First-principles data

orthorhombic SrMgH₄ [Cmc2₁]
functional: r²SCAN
u_rms(H) along a at 298 K: 0.164 Å
√⟨u_b²⟩ of H at 298 K: 0.187 Å
square root of the c-axis mean-square displacement (MSD) of H at 298 K: 0.167 Å

rhombohedral Cu₃VTeS₃ [R3m], at 300 K
functional: r²SCAN
frequency below which phonons contribute 50% of κL in 100 nm grains: 51 cm^-1
frequency below which phonons contribute 90% of κL in 100 nm grains: 78 cm^-1

hexagonal DyCuSn [P6₃mc]
functional: HSE
ratio of a-axis electrical conductivity to relaxation time at 300 K without doping: 130 ×10¹⁸ per Ω m s
ratio of a-axis electrical conductivity to relaxation time at 600 K without doping: 130 ×10¹⁸ per Ω m s
ratio of a-axis electrical conductivity to relaxation time at 900 K without doping: 130 ×10¹⁸ per Ω m s
undoped electrical conductivity over relaxation time along the c axis at 300 K: 44 ×10¹⁸ per Ω m s
undoped electrical conductivity over relaxation time along the c axis at 600 K: 45 ×10¹⁸ per Ω m s
undoped electrical conductivity over relaxation time along the c axis at 900 K: 47 ×10¹⁸ per Ω m s

orthorhombic MgFeGeO₄ [Imma]
functional: r2SCAN+U and HSE06
low-frequency dielectric constant: 9.1